| Compound | Symmetry | System | Method | Remark | Result |
|---|---|---|---|---|---|
| TaTi3Si4 | Pmmm | -3% uniaxial strain along [001], other dimensions held | PBEsol | - | mean distance to the nearest neighbour 2.540 Å; shortest distance from Si to its first shell of neighbours 2.519 Å; longest distance from Si to its first shell of neighbours 2.862 Å |
| orthorhombic Sr2HfPbO6 | Pmm2 | - | PBEsol | - | energy of formation -2.6 eV per atom |
| monoclinic ordered Mg0.125Cd0.5Zn0.375O | Pm | +2.4% uniaxial strain along [001], other dimensions held | revTPSS | doubtful: the gap is so narrow that the bands may be inverted | mean electron mass 0.07 electron masses |
| tetragonal La3FeAl2O9 | P4/mmm | at 12 GPa | PBEsol | doubtful: the k-mesh, or the interpolation on it, may be too coarse | largest spin moment on one atom 1.987 μB |